Compound, Space group, System, Theory, Remark, Result
HgCdMgS3, P3m1, "substitutional gallium impurity at the mercury site (site 2 of 2), 1 out of 6", r2SCAN, "doubtful: the moment doesn't fit the electron count, so bands are partly filled on this k-mesh", net spin moment of the cell 0.556 μB; largest spin moment on one atom 0.053 μB
InGaAl2N4, P3m1, -, r2SCAN, -, lattice constant a 3.224 Å; lattice constant c 21.12 Å
NiAs-type SnCu, P63/mmc, "V substituting for Sn, 1 in 16", r2SCAN, -, substitution energy 1.3 eV
Ga3AlPSb3, P3m1, "(11-20) surface, 10.5 Å film", LDA, doubtful: it includes the strain energy of another functional's geometry, surface energy 0.6 J/m²
Y2ScN3, Immm, "(010) surface, 9.5 Å film", HSE06, -, theoretical band gap 1.2 eV
Ti4Ga5Sn, P4/m, "(110) surface, 4.5 Å film", MACE-MPA-0 (machine-learned potential), -, surface energy 1.7 J/m²
SnGa2Au2 (0001), P6_3/mmc, thickness t = 19.1 Å, HISS, -, theoretical band gap 0.0 eV
Fe3Ir, Pmmn, "(100) surface, 4.0 Å film", PBEsol+DMFT, -, theoretical band gap 0.0 eV
FeAsO4, C2, "neutral As interstitial, 24-atom cell, from the pure elements", HSE06, doubtful: it includes the strain energy of another functional's geometry, formation energy 2.2 eV
layered hexagonal MoMgN2, -, "substitutional zirconium impurity at the molybdenum site, 1 out of 8", BEEF-vdW, -, substitution energy -0.3 eV
TlLi2AsI6, R-3, -, MS2, doubtful, mean electron effective mass 0.55 electron masses
SnTi3Ba4S12, I4mm, -, PBEsol, doubtful: the cell and its end members may not have kept one structure, energy of mixing from BaTiS3 and BaSnS3 in the P4mm structure 33.40 meV/atom